Relaxed structures from a DFT study of W(CO)6 adsorbed on aminated monoclinic HfO2(001), with 3.8 bridging NH2 and 3.8 bridging OH per nm²

They can include metastable forms and reference structures, such as a clean host or a free molecule. Learned potentials proposed many of the starting structures, and made any amorphous part.

A slab (C6H24Hf32N8O70W), relaxed in r2SCAN+rVV10 with the first 40 atoms held:
141
Lattice="10.179 0 0 0 10.3684 0 0 0 33" pbc="T T F"
H 4.284 1.05 5.001
H 9.373 1.047 5
H 4.287 6.232 5
H 9.374 6.232 5.001
H 3.098 2.048 5.49
H 8.188 2.046 5.488
H 3.101 7.231 5.486
H 8.187 7.23 5.488
N 3.767 1.36 5.815
N 8.857 1.359 5.814
N 3.769 6.543 5.813
N 8.856 6.543 5.814
O 4.429 3.962 6.258
O 9.518 3.962 6.258
O 4.428 9.146 6.258
O 9.518 9.146 6.258
H 0.518 0.019 6.366
H 5.608 0.019 6.365
H 0.519 5.203 6.365
H 5.607 5.203 6.369
O 1.145 0.739 6.639
O 6.234 0.739 6.64
O 1.146 5.925 6.638
O 6.234 5.923 6.642
Hf 2.993 4.974 7.156
Hf 8.082 4.974 7.157
Hf 2.992 10.159 7.157
Hf 8.082 10.158 7.157
Hf 5.071 2.413 7.383
Hf 10.161 2.412 7.382
Hf 5.071 7.597 7.383
Hf 10.16 7.596 7.383
O 1.775 3.385 7.637
O 6.864 3.384 7.637
O 1.775 8.568 7.637
O 6.864 8.569 7.637
O 3.574 1.24 8.471
O 8.664 1.239 8.471
O 3.574 6.424 8.47
O 8.663 6.423 8.471
O 4.039 3.898 8.775
O 9.128 3.897 8.776
O 4.038 9.082 8.774
O 9.127 9.081 8.775
O 0.783 1.689 9.327
O 5.872 1.69 9.328
O 0.782 6.873 9.327
O 5.872 6.874 9.328
Hf 2.464 2.776 9.657
Hf 7.553 2.777 9.658
Hf 2.464 7.96 9.656
Hf 7.553 7.96 9.658
Hf 4.698 0.223 10.109
Hf 9.786 0.224 10.11
Hf 4.7 5.407 10.111
Hf 9.788 5.407 10.111
O 1.321 4.3 10.368
O 6.411 4.3 10.372
O 1.318 9.483 10.368
O 6.408 9.482 10.371
O 3.128 1.333 11.045
O 8.216 1.334 11.048
O 3.129 6.517 11.046
O 8.217 6.518 11.048
O 3.626 3.84 11.332
O 8.715 3.841 11.336
O 3.623 9.024 11.329
O 8.712 9.025 11.332
O 0.339 0.871 12.012
O 5.43 0.871 12.013
O 0.342 6.055 12.014
O 5.431 6.054 12.016
Hf 2.058 4.949 12.269
Hf 7.149 4.951 12.275
Hf 2.056 10.134 12.265
Hf 7.145 10.133 12.27
Hf 4.292 2.405 12.72
Hf 9.376 2.402 12.723
Hf 4.286 7.585 12.72
Hf 9.373 7.584 12.722
O 0.899 3.459 13.027
O 5.989 3.465 13.034
O 0.888 8.656 13.035
O 5.977 8.655 13.037
O 2.713 1.279 13.607
O 7.799 1.278 13.613
O 2.709 6.462 13.611
O 7.797 6.463 13.616
O 3.193 3.944 13.904
O 8.283 3.945 13.914
O 3.184 9.126 13.896
O 8.274 9.123 13.903
O 10.056 1.807 14.75
O 10.047 7.003 14.745
O 4.966 1.815 14.751
O 4.95 7.005 14.753
Hf 1.68 2.75 14.976
Hf 6.772 2.758 14.989
Hf 1.673 7.943 14.977
Hf 6.761 7.94 14.989
Hf 3.753 0.214 15.219
Hf 8.839 0.208 15.229
Hf 3.752 5.398 15.235
Hf 8.838 5.406 15.248
O 0.524 4.436 15.672
O 5.609 4.442 15.686
O 0.522 9.63 15.704
O 5.609 9.636 15.702
H 1.146 5.165 15.945
H 6.223 5.165 15.991
H 1.145 10.349 15.991
H 6.233 10.354 15.992
O 2.317 1.217 16.135
O 7.408 1.224 16.142
O 2.285 6.396 16.126
O 7.375 6.402 16.134
N 2.982 8.999 16.549
N 2.973 3.813 16.558
N 8.068 3.823 16.572
N 8.068 9 16.559
H 3.631 3.119 16.893
H 8.727 3.126 16.898
H 3.675 8.33 16.864
H 8.728 8.302 16.88
H 2.414 4.092 17.355
H 7.542 4.131 17.382
H 2.484 9.329 17.367
H 7.544 9.302 17.372
O 10.016 6.423 17.861
O 4.567 6.28 18.049
C 0.694 6.385 18.62
C 3.666 6.284 18.757
O 2.259 9.51 20.033
O 1.973 3.133 20.063
C 2.029 4.274 20.078
W 2.117 6.323 20.09
C 2.206 8.369 20.064
C 0.605 6.393 21.472
C 3.477 6.264 21.623
O 9.946 6.436 22.248
O 4.227 6.232 22.484

A slab (C6H24Hf32N8O70W), relaxed in r2SCAN+rVV10 with the first 40 atoms held:
141
Lattice="10.179 0 0 0 10.3684 0 0 0 33" pbc="T T F"
H 4.284 1.05 5.001
H 9.373 1.047 5
H 4.287 6.232 5
H 9.374 6.232 5.001
H 3.098 2.048 5.49
H 8.188 2.046 5.488
H 3.101 7.231 5.486
H 8.187 7.23 5.488
N 3.767 1.36 5.815
N 8.857 1.359 5.814
N 3.769 6.543 5.813
N 8.856 6.543 5.814
O 4.429 3.962 6.258
O 9.518 3.962 6.258
O 4.428 9.146 6.258
O 9.518 9.146 6.258
H 0.518 0.019 6.366
H 5.608 0.019 6.365
H 0.519 5.203 6.365
H 5.607 5.203 6.369
O 1.145 0.739 6.639
O 6.234 0.739 6.64
O 1.146 5.925 6.638
O 6.234 5.923 6.642
Hf 2.993 4.974 7.156
Hf 8.082 4.974 7.157
Hf 2.992 10.159 7.157
Hf 8.082 10.158 7.157
Hf 5.071 2.413 7.383
Hf 10.161 2.412 7.382
Hf 5.071 7.597 7.383
Hf 10.16 7.596 7.383
O 1.775 3.385 7.637
O 6.864 3.384 7.637
O 1.775 8.568 7.637
O 6.864 8.569 7.637
O 3.574 1.24 8.471
O 8.664 1.239 8.471
O 3.574 6.424 8.47
O 8.663 6.423 8.471
O 4.038 3.897 8.774
O 9.129 3.897 8.773
O 4.037 9.082 8.776
O 9.129 9.081 8.774
O 0.783 1.689 9.328
O 5.871 1.69 9.329
O 0.782 6.874 9.327
O 5.871 6.876 9.329
Hf 2.464 2.776 9.657
Hf 7.554 2.775 9.655
Hf 2.462 7.961 9.658
Hf 7.553 7.96 9.656
Hf 4.698 0.223 10.111
Hf 9.79 0.221 10.111
Hf 4.697 5.407 10.109
Hf 9.787 5.406 10.109
O 1.32 4.299 10.369
O 6.409 4.3 10.365
O 1.321 9.483 10.374
O 6.411 9.486 10.366
O 3.127 1.333 11.05
O 8.219 1.332 11.048
O 3.126 6.518 11.048
O 8.218 6.517 11.045
O 3.624 3.839 11.331
O 8.713 3.838 11.327
O 3.625 9.024 11.337
O 8.716 9.023 11.33
O 0.342 0.868 12.017
O 5.428 0.866 12.016
O 5.425 6.05 12.014
O 0.341 6.054 12.013
Hf 2.058 4.95 12.268
Hf 7.144 4.948 12.263
Hf 2.063 10.136 12.277
Hf 7.144 10.129 12.268
Hf 4.287 2.4 12.723
Hf 9.372 2.398 12.717
Hf 4.286 7.586 12.723
Hf 9.382 7.588 12.718
O 0.887 3.467 13.03
O 5.983 3.464 13.029
O 5.992 8.633 13.019
O 0.9 8.651 13.037
O 2.712 1.28 13.621
O 7.792 1.273 13.613
O 2.708 6.464 13.615
O 7.805 6.459 13.605
O 3.185 3.942 13.901
O 8.275 3.937 13.895
O 3.197 9.134 13.92
O 8.28 9.122 13.9
O 10.037 1.819 14.747
O 4.967 6.989 14.749
O 4.96 1.821 14.751
O 10.054 7.003 14.752
Hf 1.665 2.757 14.977
Hf 6.771 2.752 14.979
Hf 1.68 7.947 14.99
Hf 6.774 7.928 14.975
Hf 8.836 0.21 15.229
Hf 3.747 5.4 15.229
Hf 8.846 5.395 15.215
Hf 3.749 0.227 15.262
O 5.622 9.615 15.646
O 5.61 4.436 15.688
O 0.523 4.454 15.692
O 0.516 9.635 15.692
H 1.146 5.173 15.983
H 6.23 5.158 15.975
H 6.23 10.326 15.974
H 1.138 10.362 15.977
O 2.265 1.22 16.133
O 7.406 1.226 16.148
O 2.311 6.407 16.142
O 7.41 6.396 16.134
N 8.073 3.821 16.549
N 2.97 3.818 16.552
N 2.973 9.003 16.572
N 8.066 8.997 16.557
H 3.631 3.113 16.849
H 8.734 3.133 16.889
H 3.636 8.308 16.896
H 8.732 8.305 16.88
H 2.444 4.099 17.371
H 7.564 4.163 17.354
H 2.448 9.306 17.384
H 7.537 9.293 17.369
O 4.737 1.061 17.67
O 5.148 5.696 18.404
C 4.992 1.78 18.527
C 5.269 4.712 18.972
O 8.523 2.592 19.545
C 7.41 2.759 19.732
W 5.403 2.997 20.102
C 3.394 3.176 20.458
O 2.272 3.272 20.649
C 5.453 1.344 21.307
C 5.826 4.167 21.737
O 5.469 0.424 21.983
O 6.061 4.806 22.653

A slab (C6H24Hf32N8O70W), relaxed in r2SCAN+rVV10 with the first 40 atoms held:
141
Lattice="10.179 0 0 0 10.3684 0 0 0 33" pbc="T T F"
H 4.284 1.05 5.001
H 9.373 1.047 5
H 4.287 6.232 5
H 9.374 6.232 5.001
H 3.098 2.048 5.49
H 8.188 2.046 5.488
H 3.101 7.231 5.486
H 8.187 7.23 5.488
N 3.767 1.36 5.815
N 8.857 1.359 5.814
N 3.769 6.543 5.813
N 8.856 6.543 5.814
O 4.429 3.962 6.258
O 9.518 3.962 6.258
O 4.428 9.146 6.258
O 9.518 9.146 6.258
H 0.518 0.019 6.366
H 5.608 0.019 6.365
H 0.519 5.203 6.365
H 5.607 5.203 6.369
O 1.145 0.739 6.639
O 6.234 0.739 6.64
O 1.146 5.925 6.638
O 6.234 5.923 6.642
Hf 2.993 4.974 7.156
Hf 8.082 4.974 7.157
Hf 2.992 10.159 7.157
Hf 8.082 10.158 7.157
Hf 5.071 2.413 7.383
Hf 10.161 2.412 7.382
Hf 5.071 7.597 7.383
Hf 10.16 7.596 7.383
O 1.775 3.385 7.637
O 6.864 3.384 7.637
O 1.775 8.568 7.637
O 6.864 8.569 7.637
O 3.574 1.24 8.471
O 8.664 1.239 8.471
O 3.574 6.424 8.47
O 8.663 6.423 8.471
O 4.038 3.897 8.774
O 9.127 3.897 8.775
O 4.038 9.082 8.775
O 9.127 9.081 8.776
O 0.783 1.689 9.327
O 5.872 1.689 9.328
O 0.782 6.873 9.327
O 5.872 6.874 9.328
Hf 2.464 2.776 9.656
Hf 7.553 2.776 9.657
Hf 2.463 7.96 9.656
Hf 7.552 7.961 9.659
Hf 4.699 0.223 10.111
Hf 9.788 0.223 10.111
Hf 4.697 5.407 10.11
Hf 9.786 5.407 10.11
O 1.318 4.298 10.369
O 6.408 4.298 10.371
O 1.321 9.484 10.369
O 6.41 9.483 10.372
O 3.128 1.333 11.046
O 8.217 1.333 11.048
O 3.128 6.518 11.045
O 8.216 6.519 11.048
O 3.623 3.84 11.33
O 8.712 3.84 11.332
O 3.626 9.024 11.332
O 8.715 9.025 11.336
O 0.342 0.871 12.013
O 5.431 0.87 12.016
O 0.339 6.056 12.013
O 5.43 6.055 12.013
Hf 7.145 4.949 12.271
Hf 2.055 4.95 12.265
Hf 2.057 10.133 12.27
Hf 7.149 10.135 12.275
Hf 4.285 2.401 12.72
Hf 9.373 2.399 12.722
Hf 4.292 7.588 12.72
Hf 9.376 7.586 12.724
O 0.888 3.472 13.035
O 5.976 3.471 13.038
O 0.897 8.645 13.029
O 5.988 8.65 13.035
O 2.708 1.278 13.611
O 7.797 1.279 13.616
O 2.712 6.463 13.608
O 7.798 6.462 13.614
O 3.183 3.941 13.898
O 8.273 3.939 13.903
O 3.192 9.128 13.904
O 8.282 9.129 13.915
O 10.048 1.817 14.744
O 4.95 1.821 14.753
O 4.965 6.999 14.752
O 10.055 6.992 14.751
Hf 1.673 2.758 14.978
Hf 6.76 2.756 14.989
Hf 1.679 7.934 14.977
Hf 6.772 7.942 14.989
Hf 3.753 0.213 15.235
Hf 8.837 0.222 15.248
Hf 3.752 5.398 15.221
Hf 8.838 5.392 15.229
O 0.521 4.445 15.703
O 5.608 4.452 15.703
O 0.523 9.621 15.677
O 5.609 9.626 15.686
H 1.146 10.349 15.95
H 1.144 5.165 15.991
H 6.232 5.169 15.993
H 6.223 10.349 15.992
O 2.287 1.212 16.127
O 7.375 1.219 16.134
O 2.316 6.402 16.136
O 7.407 6.408 16.143
N 2.981 3.814 16.552
N 8.067 3.817 16.559
N 2.974 8.997 16.557
N 8.068 9.008 16.573
H 3.672 3.144 16.867
H 8.727 3.119 16.88
H 3.631 8.302 16.892
H 8.727 8.311 16.899
H 2.482 4.143 17.371
H 7.543 4.118 17.372
H 2.415 9.277 17.354
H 7.54 9.314 17.382
O 10.02 1.305 17.856
O 4.562 1.073 18.072
C 0.692 1.24 18.619
C 3.658 1.065 18.775
O 1.823 8.293 19.978
C 1.93 9.43 20.027
W 2.099 1.104 20.099
C 2.264 3.146 20.131
O 2.363 4.284 20.132
C 0.573 1.199 21.464
C 3.435 0.945 21.646
O 9.905 1.26 22.227
O 4.168 0.853 22.517

A slab (C6H24Hf32N8O70W), relaxed in r2SCAN+rVV10 with the first 40 atoms held:
141
Lattice="10.179 0 0 0 10.3684 0 0 0 33" pbc="T T F"
H 4.284 1.05 5.001
H 9.373 1.047 5
H 4.287 6.232 5
H 9.374 6.232 5.001
H 3.098 2.048 5.49
H 8.188 2.046 5.488
H 3.101 7.231 5.486
H 8.187 7.23 5.488
N 3.767 1.36 5.815
N 8.857 1.359 5.814
N 3.769 6.543 5.813
N 8.856 6.543 5.814
O 4.429 3.962 6.258
O 9.518 3.962 6.258
O 4.428 9.146 6.258
O 9.518 9.146 6.258
H 0.518 0.019 6.366
H 5.608 0.019 6.365
H 0.519 5.203 6.365
H 5.607 5.203 6.369
O 1.145 0.739 6.639
O 6.234 0.739 6.64
O 1.146 5.925 6.638
O 6.234 5.923 6.642
Hf 2.993 4.974 7.156
Hf 8.082 4.974 7.157
Hf 2.992 10.159 7.157
Hf 8.082 10.158 7.157
Hf 5.071 2.413 7.383
Hf 10.161 2.412 7.382
Hf 5.071 7.597 7.383
Hf 10.16 7.596 7.383
O 1.775 3.385 7.637
O 6.864 3.384 7.637
O 1.775 8.568 7.637
O 6.864 8.569 7.637
O 3.574 1.24 8.471
O 8.664 1.239 8.471
O 3.574 6.424 8.47
O 8.663 6.423 8.471
O 4.039 3.897 8.774
O 9.128 3.897 8.774
O 4.039 9.082 8.775
O 9.127 9.081 8.776
O 0.783 1.689 9.327
O 5.872 1.69 9.328
O 0.782 6.873 9.327
O 5.872 6.875 9.328
Hf 2.464 2.776 9.656
Hf 7.553 2.776 9.657
Hf 2.463 7.96 9.656
Hf 7.553 7.961 9.658
Hf 4.699 0.223 10.111
Hf 9.788 0.223 10.111
Hf 4.698 5.407 10.109
Hf 9.786 5.407 10.11
O 1.318 4.298 10.368
O 6.408 4.298 10.37
O 1.321 9.485 10.368
O 6.411 9.484 10.372
O 3.129 1.333 11.046
O 8.218 1.334 11.048
O 3.128 6.518 11.045
O 8.216 6.519 11.048
O 3.623 3.839 11.329
O 8.712 3.84 11.332
O 3.626 9.025 11.332
O 8.715 9.025 11.336
O 0.342 0.871 12.014
O 5.431 0.87 12.016
O 0.339 6.055 12.012
O 5.43 6.055 12.013
Hf 7.145 4.949 12.27
Hf 2.056 4.951 12.265
Hf 2.058 10.134 12.27
Hf 7.149 10.135 12.275
Hf 4.286 2.401 12.72
Hf 9.373 2.4 12.722
Hf 4.292 7.589 12.72
Hf 9.376 7.586 12.723
O 0.888 3.472 13.035
O 5.977 3.471 13.037
O 0.899 8.643 13.027
O 5.989 8.649 13.034
O 2.709 1.278 13.611
O 7.797 1.279 13.616
O 2.713 6.464 13.607
O 7.799 6.462 13.613
O 3.184 3.942 13.896
O 8.274 3.939 13.903
O 3.193 9.129 13.905
O 8.283 9.129 13.914
O 10.047 1.819 14.746
O 10.056 6.991 14.75
O 4.95 1.821 14.753
O 4.966 6.999 14.751
Hf 1.673 2.759 14.977
Hf 6.761 2.756 14.989
Hf 1.68 7.934 14.976
Hf 6.773 7.943 14.989
Hf 3.752 0.214 15.236
Hf 8.838 0.222 15.248
Hf 3.753 5.398 15.218
Hf 8.839 5.392 15.229
O 0.522 4.446 15.704
O 5.61 4.452 15.702
O 0.524 9.621 15.671
O 5.609 9.626 15.685
H 1.146 10.349 15.946
H 1.146 5.166 15.991
H 6.234 5.17 15.992
H 6.223 10.348 15.991
O 2.284 1.212 16.126
O 7.375 1.219 16.134
O 2.317 6.402 16.135
O 7.408 6.408 16.142
N 2.982 3.815 16.548
N 8.069 3.816 16.559
N 2.973 8.998 16.56
N 8.068 9.008 16.572
H 3.676 3.147 16.862
H 8.729 3.117 16.879
H 3.631 8.303 16.894
H 8.727 8.31 16.898
H 2.485 4.146 17.365
H 7.545 4.117 17.373
H 2.414 9.277 17.357
H 7.542 9.315 17.382
O 10.019 1.223 17.874
O 4.571 1.098 18.038
C 0.701 1.195 18.63
C 3.673 1.109 18.751
C 2.207 3.204 20.041
O 2.251 4.345 19.996
W 2.133 1.158 20.093
O 2.021 8.335 20.116
C 2.063 9.476 20.11
C 0.628 1.233 21.484
C 3.502 1.127 21.617
O 9.975 1.277 22.265
O 4.257 1.108 22.474

A slab (C6H24Hf32N8O70W), relaxed in r2SCAN+rVV10 with the first 40 atoms held:
141
Lattice="10.179 0 0 0 10.3684 0 0 0 33" pbc="T T F"
H 4.284 1.05 5.001
H 9.373 1.047 5
H 4.287 6.232 5
H 9.374 6.232 5.001
H 3.098 2.048 5.49
H 8.188 2.046 5.488
H 3.101 7.231 5.486
H 8.187 7.23 5.488
N 3.767 1.36 5.815
N 8.857 1.359 5.814
N 3.769 6.543 5.813
N 8.856 6.543 5.814
O 4.429 3.962 6.258
O 9.518 3.962 6.258
O 4.428 9.146 6.258
O 9.518 9.146 6.258
H 0.518 0.019 6.366
H 5.608 0.019 6.365
H 0.519 5.203 6.365
H 5.607 5.203 6.369
O 1.145 0.739 6.639
O 6.234 0.739 6.64
O 1.146 5.925 6.638
O 6.234 5.923 6.642
Hf 2.993 4.974 7.156
Hf 8.082 4.974 7.157
Hf 2.992 10.159 7.157
Hf 8.082 10.158 7.157
Hf 5.071 2.413 7.383
Hf 10.161 2.412 7.382
Hf 5.071 7.597 7.383
Hf 10.16 7.596 7.383
O 1.775 3.385 7.637
O 6.864 3.384 7.637
O 1.775 8.568 7.637
O 6.864 8.569 7.637
O 3.574 1.24 8.471
O 8.664 1.239 8.471
O 3.574 6.424 8.47
O 8.663 6.423 8.471
O 4.039 3.896 8.775
O 9.127 3.898 8.774
O 4.04 9.082 8.774
O 9.125 9.079 8.778
O 0.781 1.693 9.331
O 5.875 1.687 9.323
O 0.779 6.879 9.329
O 5.873 6.871 9.324
Hf 2.464 2.776 9.657
Hf 7.552 2.778 9.655
Hf 2.465 7.96 9.653
Hf 7.55 7.962 9.661
Hf 4.702 0.225 10.111
Hf 9.788 0.221 10.109
Hf 4.698 5.408 10.11
Hf 9.785 5.409 10.108
O 1.325 4.312 10.355
O 6.403 4.292 10.377
O 1.323 9.485 10.363
O 6.41 9.481 10.381
O 3.131 1.334 11.046
O 8.216 1.335 11.049
O 3.128 6.52 11.046
O 8.217 6.521 11.049
O 3.624 3.845 11.336
O 8.708 3.842 11.327
O 3.628 9.03 11.329
O 8.714 9.027 11.345
O 0.331 0.849 12.011
O 5.442 0.886 12.01
O 0.332 6.043 12.021
O 5.441 6.07 12.002
Hf 2.047 4.942 12.263
Hf 7.154 4.958 12.271
Hf 2.052 10.125 12.266
Hf 7.154 10.139 12.287
Hf 4.286 2.399 12.722
Hf 9.363 2.39 12.708
Hf 4.293 7.593 12.708
Hf 9.382 7.592 12.732
O 0.907 3.421 12.978
O 0.916 8.622 13.022
O 5.987 8.661 13.043
O 5.957 3.509 13.061
O 2.703 1.267 13.602
O 7.79 1.288 13.626
O 2.723 6.454 13.604
O 7.808 6.47 13.618
O 3.165 3.932 13.916
O 8.281 3.949 13.901
O 3.195 9.117 13.907
O 8.29 9.143 13.935
O 4.949 1.813 14.729
O 10.049 1.805 14.707
O 4.97 6.975 14.721
O 10.061 6.998 14.762
Hf 1.655 2.717 14.939
Hf 6.749 2.758 14.981
Hf 1.689 7.929 14.99
Hf 6.773 7.952 14.992
Hf 3.748 0.21 15.235
Hf 3.763 5.415 15.192
Hf 8.84 5.407 15.242
Hf 8.832 0.233 15.302
O 0.546 4.428 15.576
O 0.534 9.607 15.635
O 5.595 9.618 15.699
O 5.58 4.458 15.781
H 1.154 5.105 15.96
H 6.235 5.192 15.99
H 1.131 10.309 15.99
H 6.216 10.348 15.987
O 2.315 1.237 16.127
O 7.312 1.21 16.123
O 2.371 6.389 16.145
O 7.357 6.386 16.125
O 2.94 3.778 16.48
N 8.054 3.805 16.535
N 2.964 9.005 16.569
N 8.056 8.985 16.577
H 8.72 3.109 16.843
H 3.635 8.326 16.909
H 8.732 8.302 16.902
H 7.591 4.136 17.374
H 2.444 9.318 17.381
H 7.541 9.285 17.398
O 9.783 1.127 17.515
H 4.978 3.998 17.619
C 2.975 3.661 17.785
C 0.248 1.948 18.034
O 9.959 5.803 17.981
N 4.204 3.852 18.265
C 0.313 4.879 18.427
W 1.26 3.248 19.174
H 4.374 3.796 19.253
C 2.379 1.617 19.689
O 3.03 0.695 19.891
C 9.98 2.931 20.53
C 2.152 4.409 20.612
O 9.145 2.755 21.302
O 2.606 5.027 21.463
